MgNi2In4 (R-3m), Co substituting for Ni, 1 in 8
functional: r2SCAN+SOC
near-Fermi-level density of states (DOS, window half-width ≈ 0.4 eV): 0.503 states/eV per atom